Relaxed structures from a DFT study of AlCl4 adsorbed on Al-terminated Ni2Al3(10-11)

They can include metastable forms and reference structures, such as a clean host or a free molecule. Learned potentials proposed many of the starting structures, and made any amorphous part.

A slab (Al61Cl4Ni30), relaxed in rev-vdW-DF2 with the first 50 atoms held:
95
Lattice="11.7163 0 0 -5.5533 10.3166 0 0 0 27.5" pbc="T T F"
Al 5.361 1.13 6
Al 1.908 3.193 6
Al -1.546 5.256 6
Al 6.716 7.32 6
Al 3.262 9.383 6
Al 2.685 0.572 6.108
Al 8.154 1.882 6.054
Al -0.769 2.635 6.108
Al 4.7 3.946 6.054
Al 7.493 4.698 6.108
Al 1.246 6.009 6.054
Al 4.039 6.762 6.108
Al -2.208 8.072 6.054
Al 0.585 8.825 6.108
Al 6.055 10.136 6.054
Ni 9.837 0.777 7.418
Ni 6.383 2.841 7.418
Ni 2.929 4.904 7.418
Ni -0.524 6.967 7.418
Ni -3.978 9.031 7.418
Ni 7.162 0.221 7.528
Ni 3.708 2.284 7.528
Ni 0.254 4.348 7.528
Ni -3.2 6.411 7.528
Ni 5.063 8.474 7.528
Al 2.598 0.427 8.839
Al -0.856 2.49 8.839
Al 7.407 4.553 8.839
Al 3.953 6.617 8.839
Al 0.499 8.68 8.839
Al 5.391 1.179 8.892
Al 8.184 1.932 8.946
Al 1.937 3.243 8.892
Al 4.73 3.995 8.946
Al -1.517 5.306 8.892
Al 1.276 6.059 8.946
Al 6.746 7.369 8.892
Al -2.178 8.122 8.946
Al 3.292 9.433 8.892
Al 6.085 10.185 8.946
Ni 7.074 0.074 10.257
Ni 3.62 2.138 10.257
Ni 0.166 4.201 10.257
Ni -3.287 6.264 10.257
Ni 4.975 8.328 10.257
Ni 0.945 1.582 10.366
Ni 9.207 3.645 10.366
Ni 5.753 5.708 10.366
Ni 2.299 7.771 10.366
Ni -1.155 9.835 10.366
Al 4.654 3.868 11.637
Al 1.188 5.926 11.642
Al -2.261 7.99 11.643
Al 2.612 0.432 11.698
Al 5.411 1.252 11.72
Al 8.117 1.782 11.684
Al -0.857 2.495 11.7
Al 7.417 4.565 11.699
Al 3.97 6.646 11.717
Al 0.512 8.713 11.726
Al 5.987 10.04 11.692
Al 1.963 3.284 11.758
Al -1.498 5.342 11.776
Al 6.784 7.41 11.758
Al 3.319 9.479 11.781
Ni 0.861 1.418 13.148
Ni 9.095 3.47 13.222
Ni 5.636 5.529 13.184
Ni 2.177 7.591 13.18
Ni -1.255 9.627 13.209
Ni 9.908 0.861 13.274
Ni 6.479 2.933 13.267
Ni 2.985 4.967 13.259
Ni -0.488 7.054 13.265
Ni -3.963 9.15 13.279
Al 2.769 0.654 14.436
Al 5.458 1.073 14.352
Al 4.56 3.632 14.403
Al 7.533 4.841 14.438
Al 1.099 5.751 14.415
Al 6.571 7.409 14.429
Al -2.435 7.786 14.404
Al -0.725 2.68 14.457
Al 1.903 3.172 14.453
Al -1.544 5.241 14.477
Al 4.023 6.77 14.487
Al 3.342 9.334 14.493
Al 8.074 1.668 14.603
Al 0.623 8.829 14.565
Al 6.008 10.101 14.687
Cl 0.029 0.316 16.813
Cl 0.486 8.77 16.91
Al 2.701 9.674 16.943
Cl 8.049 1.702 16.987
Cl 3.335 9.097 18.879

A slab (Al61Cl4Ni30), relaxed in rev-vdW-DF2 with the first 50 atoms held:
95
Lattice="11.7163 0 0 -5.5533 10.3166 0 0 0 27.5" pbc="T T F"
Al 5.361 1.13 6
Al 1.908 3.193 6
Al -1.546 5.256 6
Al 6.716 7.32 6
Al 3.262 9.383 6
Al 2.685 0.572 6.107
Al 8.154 1.882 6.054
Al -0.769 2.635 6.107
Al 4.7 3.946 6.054
Al 7.493 4.698 6.107
Al 1.246 6.009 6.054
Al 4.039 6.762 6.107
Al -2.208 8.072 6.054
Al 0.585 8.825 6.107
Al 6.055 10.136 6.054
Ni 9.837 0.777 7.418
Ni 6.383 2.841 7.418
Ni 2.929 4.904 7.418
Ni -0.524 6.967 7.418
Ni -3.978 9.031 7.418
Ni 7.162 0.221 7.528
Ni 3.708 2.284 7.528
Ni 0.254 4.348 7.528
Ni -3.2 6.411 7.528
Ni 5.063 8.474 7.528
Al 2.598 0.427 8.839
Al -0.856 2.49 8.839
Al 7.407 4.553 8.839
Al 3.953 6.617 8.839
Al 0.499 8.68 8.839
Al 5.391 1.179 8.892
Al 8.184 1.932 8.946
Al 1.937 3.243 8.892
Al 4.73 3.995 8.946
Al -1.517 5.306 8.892
Al 1.276 6.059 8.946
Al 6.746 7.369 8.892
Al -2.178 8.122 8.946
Al 3.292 9.433 8.892
Al 6.085 10.185 8.946
Ni 7.074 0.074 10.257
Ni 3.62 2.138 10.257
Ni 0.166 4.201 10.257
Ni -3.287 6.264 10.257
Ni 4.975 8.328 10.257
Ni 0.945 1.582 10.366
Ni 9.207 3.645 10.366
Ni 5.753 5.708 10.366
Ni 2.299 7.771 10.366
Ni -1.155 9.835 10.366
Al 8.099 1.801 11.641
Al -2.253 7.985 11.641
Al 6.004 10.05 11.644
Al 2.611 0.446 11.707
Al -0.844 2.51 11.707
Al 1.97 3.298 11.736
Al 4.643 3.851 11.679
Al 7.414 4.567 11.704
Al 1.191 5.914 11.679
Al 3.953 6.617 11.69
Al 0.507 8.692 11.704
Al 5.421 1.218 11.772
Al -1.497 5.351 11.772
Al 6.768 7.409 11.77
Al 3.316 9.471 11.77
Ni 0.837 1.401 13.209
Ni 9.098 3.458 13.189
Ni 5.655 5.531 13.193
Ni 2.19 7.6 13.193
Ni -1.268 9.65 13.189
Ni 9.877 0.863 13.27
Ni 6.408 2.953 13.303
Ni 2.981 4.99 13.297
Ni -0.437 7.042 13.303
Ni -3.922 9.106 13.27
Al 7.957 1.604 14.408
Al 1.901 3.183 14.423
Al 7.58 4.795 14.443
Al 4.102 6.867 14.411
Al -2.359 7.767 14.408
Al 0.629 8.947 14.443
Al 5.89 9.859 14.417
Al 2.717 0.623 14.457
Al 5.284 1.166 14.467
Al -0.74 2.688 14.457
Al -1.478 5.205 14.467
Al 6.719 7.303 14.473
Al 3.246 9.378 14.473
Al 4.571 3.789 14.574
Al 1.17 5.821 14.574
Cl 4.717 4.387 17.019
Cl 1.626 6.234 17.019
Cl 1.638 2.741 17.339
Al 2.696 4.513 17.934
Cl 2.897 4.851 19.991

A slab (Al61Cl4Ni30), relaxed in rev-vdW-DF2 with the first 50 atoms held:
95
Lattice="11.7163 0 0 -5.5533 10.3166 0 0 0 27.5" pbc="T T F"
Al 5.361 1.13 6
Al 1.908 3.193 6
Al -1.546 5.256 6
Al 6.716 7.32 6
Al 3.262 9.383 6
Al 2.685 0.572 6.108
Al 8.154 1.882 6.054
Al -0.769 2.635 6.108
Al 4.7 3.946 6.054
Al 7.493 4.698 6.108
Al 1.246 6.009 6.054
Al 4.039 6.762 6.108
Al -2.208 8.072 6.054
Al 0.585 8.825 6.108
Al 6.055 10.136 6.054
Ni 9.837 0.777 7.418
Ni 6.383 2.841 7.418
Ni 2.929 4.904 7.418
Ni -0.524 6.967 7.418
Ni -3.978 9.031 7.418
Ni 7.162 0.221 7.528
Ni 3.708 2.284 7.528
Ni 0.254 4.348 7.528
Ni -3.2 6.411 7.528
Ni 5.063 8.474 7.528
Al 2.598 0.427 8.839
Al -0.856 2.49 8.839
Al 7.407 4.553 8.839
Al 3.953 6.617 8.839
Al 0.499 8.68 8.839
Al 5.391 1.179 8.892
Al 8.184 1.932 8.946
Al 1.937 3.243 8.892
Al 4.73 3.995 8.946
Al -1.517 5.306 8.892
Al 1.276 6.059 8.946
Al 6.746 7.369 8.892
Al -2.178 8.122 8.946
Al 3.292 9.433 8.892
Al 6.085 10.185 8.946
Ni 7.074 0.074 10.257
Ni 3.62 2.138 10.257
Ni 0.166 4.201 10.257
Ni -3.287 6.264 10.257
Ni 4.975 8.328 10.257
Ni 0.945 1.582 10.366
Ni 9.207 3.645 10.366
Ni 5.753 5.708 10.366
Ni 2.299 7.771 10.366
Ni -1.155 9.835 10.366
Al 8.097 1.815 11.64
Al 4.653 3.866 11.635
Al 1.215 5.927 11.64
Al 2.601 0.431 11.68
Al -0.855 2.511 11.704
Al -1.456 5.351 11.736
Al 6.788 7.44 11.72
Al -2.262 7.979 11.688
Al 0.517 8.69 11.704
Al 3.302 9.507 11.736
Al 5.999 10.044 11.688
Al 5.409 1.218 11.761
Al 1.963 3.277 11.761
Al 7.434 4.615 11.764
Al 3.994 6.67 11.764
Ni 0.831 1.42 13.192
Ni 6.435 2.903 13.225
Ni 9.06 3.475 13.223
Ni 2.96 4.979 13.225
Ni 5.631 5.503 13.239
Ni 2.22 7.561 13.223
Ni -1.243 9.659 13.192
Ni 9.933 0.865 13.285
Ni -0.492 7.093 13.285
Ni -3.912 9.142 13.252
Al 2.746 0.675 14.406
Al 8.007 1.554 14.407
Al -0.744 2.788 14.436
Al 4.525 3.652 14.402
Al -1.718 5.359 14.378
Al 1.027 5.723 14.407
Al 6.707 7.305 14.365
Al 0.708 8.92 14.436
Al 3.434 9.28 14.378
Al 5.38 1.111 14.46
Al 1.882 3.2 14.46
Al -2.315 7.971 14.633
Al 6.017 9.993 14.633
Al 7.405 4.619 14.68
Al 4.011 6.646 14.68
Cl 7.292 4.189 16.829
Cl 3.686 6.342 16.829
Al 7.057 7.89 16.942
Cl -2.228 8.436 16.92
Cl -5.331 10.29 16.92

A slab (Al61Cl4Ni30), relaxed in rev-vdW-DF2 with the first 50 atoms held:
95
Lattice="11.7163 0 0 -5.5533 10.3166 0 0 0 27.5" pbc="T T F"
Al 5.361 1.13 6
Al 1.908 3.193 6
Al -1.546 5.256 6
Al 6.716 7.32 6
Al 3.262 9.383 6
Al 2.685 0.572 6.108
Al 8.154 1.882 6.054
Al -0.769 2.635 6.108
Al 4.7 3.946 6.054
Al 7.493 4.698 6.108
Al 1.246 6.009 6.054
Al 4.039 6.762 6.108
Al -2.208 8.072 6.054
Al 0.585 8.825 6.108
Al 6.055 10.136 6.054
Ni 9.837 0.777 7.418
Ni 6.383 2.841 7.418
Ni 2.929 4.904 7.418
Ni -0.524 6.967 7.418
Ni -3.978 9.031 7.418
Ni 7.162 0.221 7.528
Ni 3.708 2.284 7.528
Ni 0.254 4.348 7.528
Ni -3.2 6.411 7.528
Ni 5.063 8.474 7.528
Al 2.598 0.427 8.839
Al -0.856 2.49 8.839
Al 7.407 4.553 8.839
Al 3.953 6.617 8.839
Al 0.499 8.68 8.839
Al 5.391 1.179 8.892
Al 8.184 1.932 8.946
Al 1.937 3.243 8.892
Al 4.73 3.995 8.946
Al -1.517 5.306 8.892
Al 1.276 6.059 8.946
Al 6.746 7.369 8.892
Al -2.178 8.122 8.946
Al 3.292 9.433 8.892
Al 6.085 10.185 8.946
Ni 7.074 0.074 10.257
Ni 3.62 2.138 10.257
Ni 0.166 4.201 10.257
Ni -3.287 6.264 10.257
Ni 4.975 8.328 10.257
Ni 0.945 1.582 10.366
Ni 9.207 3.645 10.366
Ni 5.753 5.708 10.366
Ni 2.299 7.771 10.366
Ni -1.155 9.835 10.366
Al 8.106 1.801 11.638
Al 4.647 3.855 11.628
Al 1.194 5.931 11.645
Al 6.013 10.046 11.637
Al 2.593 0.435 11.687
Al 5.417 1.212 11.741
Al -0.857 2.496 11.699
Al 7.429 4.584 11.724
Al 3.959 6.63 11.699
Al -2.269 7.973 11.675
Al 0.51 8.678 11.703
Al 1.957 3.28 11.779
Al -1.47 5.344 11.774
Al 6.758 7.414 11.795
Al 3.315 9.475 11.769
Ni -1.246 9.687 13.134
Ni 0.823 1.404 13.2
Ni 6.409 2.887 13.183
Ni 5.661 5.511 13.168
Ni 2.212 7.579 13.214
Ni -3.905 9.101 13.245
Ni 9.907 0.85 13.275
Ni 9.074 3.487 13.255
Ni 2.97 4.996 13.275
Ni -0.513 7.063 13.309
Al 2.714 0.645 14.428
Al 5.341 1.119 14.439
Al 7.978 1.583 14.39
Al -0.725 2.759 14.423
Al 4.537 3.673 14.397
Al 1.032 5.717 14.398
Al 4.157 6.835 14.44
Al 0.644 8.907 14.435
Al 5.921 9.8 14.403
Al 1.888 3.183 14.491
Al -1.695 5.341 14.541
Al 6.849 7.226 14.547
Al 3.279 9.354 14.47
Al 7.363 4.562 14.582
Al -2.245 8.066 14.606
Cl 6.822 4.21 16.77
Cl -2.244 8.575 16.831
Al 7.925 6.549 16.907
Cl -1.812 5.321 16.977
Cl 7.187 6.956 18.858

A slab (Al61Cl4Ni30), relaxed in rev-vdW-DF2 with the first 50 atoms held:
95
Lattice="11.7163 0 0 -5.5533 10.3166 0 0 0 27.5" pbc="T T F"
Al 5.361 1.13 6
Al 1.908 3.193 6
Al -1.546 5.256 6
Al 6.716 7.32 6
Al 3.262 9.383 6
Al 2.685 0.572 6.108
Al 8.154 1.882 6.054
Al -0.769 2.635 6.108
Al 4.7 3.946 6.054
Al 7.493 4.698 6.108
Al 1.246 6.009 6.054
Al 4.039 6.762 6.108
Al -2.208 8.072 6.054
Al 0.585 8.825 6.108
Al 6.055 10.136 6.054
Ni 9.837 0.777 7.418
Ni 6.383 2.841 7.418
Ni 2.929 4.904 7.418
Ni -0.524 6.967 7.418
Ni -3.978 9.031 7.418
Ni 7.162 0.221 7.528
Ni 3.708 2.284 7.528
Ni 0.254 4.348 7.528
Ni -3.2 6.411 7.528
Ni 5.063 8.474 7.528
Al 2.598 0.427 8.839
Al -0.856 2.49 8.839
Al 7.407 4.553 8.839
Al 3.953 6.617 8.839
Al 0.499 8.68 8.839
Al 5.391 1.179 8.892
Al 8.184 1.932 8.946
Al 1.937 3.243 8.892
Al 4.73 3.995 8.946
Al -1.517 5.306 8.892
Al 1.276 6.059 8.946
Al 6.746 7.369 8.892
Al -2.178 8.122 8.946
Al 3.292 9.433 8.892
Al 6.085 10.185 8.946
Ni 7.074 0.074 10.257
Ni 3.62 2.138 10.257
Ni 0.166 4.201 10.257
Ni -3.287 6.264 10.257
Ni 4.975 8.328 10.257
Ni 0.945 1.582 10.366
Ni 9.207 3.645 10.366
Ni 5.753 5.708 10.366
Ni 2.299 7.771 10.366
Ni -1.155 9.835 10.366
Al 8.106 1.801 11.638
Al 4.647 3.855 11.628
Al 1.194 5.931 11.645
Al 6.013 10.046 11.638
Al 2.593 0.435 11.686
Al 5.417 1.212 11.742
Al -0.857 2.496 11.699
Al 7.429 4.584 11.724
Al 3.959 6.63 11.699
Al -2.269 7.973 11.675
Al 0.51 8.678 11.703
Al 1.958 3.28 11.779
Al -1.47 5.344 11.775
Al 6.758 7.413 11.796
Al 3.315 9.475 11.769
Ni -1.246 9.687 13.134
Ni 0.823 1.404 13.199
Ni 6.409 2.886 13.183
Ni 5.66 5.511 13.168
Ni 2.213 7.579 13.214
Ni -3.905 9.101 13.246
Ni 9.907 0.85 13.276
Ni 9.074 3.488 13.255
Ni 2.97 4.997 13.276
Ni -0.513 7.063 13.31
Al 2.715 0.647 14.427
Al 5.342 1.118 14.439
Al 7.979 1.584 14.391
Al -0.726 2.759 14.423
Al 4.535 3.67 14.395
Al 1.032 5.718 14.399
Al 4.158 6.835 14.44
Al 0.644 8.906 14.435
Al 5.921 9.8 14.404
Al 1.886 3.185 14.492
Al -1.695 5.341 14.543
Al 6.851 7.225 14.548
Al 3.279 9.354 14.47
Al 7.362 4.561 14.583
Al -2.243 8.068 14.607
Cl 6.82 4.212 16.772
Cl -2.242 8.575 16.833
Al 7.928 6.55 16.91
Cl -1.811 5.319 16.979
Cl 7.183 6.96 18.857
